tetragonal Au2Ca2SeTeF2 (No. 99) by vdW-DF → conduction-band effective mass 0.21 m0
tetragonal AuRbSe2 (No. 127) by WC → conduction-band effective mass 0.65 m0
Ba2GaVO6 (Fm-3m) by r²SCAN → conduction-band effective mass 1.74 m0
BeCuAs (R-3m) by r²SCAN → conduction-band effective mass 0.40 m0
monoclinic CdCsAs (No. 12) by r²SCAN+D3(BJ) → conduction-band effective mass 0.21 m0
tetragonal GaMg2NaO4 (No. 121) by GGA-PBEsol (remark: doubtful: it relaxed to a cell whose proportions differ from the given one's by over 8%) → conduction-band effective mass 0.32 m0
hexagonal CuMgP (No. 186) by LDA (remark: doubtful) → conduction-band effective mass 0.32 m0
monoclinic YRb2SbTe4 (No. 10) by HLE17 (remark: doubtful) → conduction-band effective mass 0.30 m0
rhombohedral BiAg3K3P (No. 160) by r²SCAN (remark: doubtful) → conduction-band effective mass 0.29 m0
tetragonal ordered Mg0.2Zn0.8O (No. 87) by r²SCAN → conduction-band effective mass 0.25 m0
monoclinic HgMg5O6 (No. 12) by GGA-PBEsol → conduction-band effective mass 0.29 m0
rhombohedral Zn3CdGe2O8 (No. 166) by r²SCAN → conduction-band effective mass 0.24 m0
cubic perovskite HgCsF3, (111) biaxial strain, ε = -2.4% by r²SCAN → conduction-band effective mass 0.35 m0
monoclinic Hf2Sc2O7 (No. 12) by TM → conduction-band effective mass 0.55 m0
hexagonal SrCa2Cl6 (No. 189) by r²SCAN+SOC → conduction-band effective mass 0.75 m0
Be2Hg2SeS3 (Pm) by r²SCAN → conduction-band effective mass 0.19 m0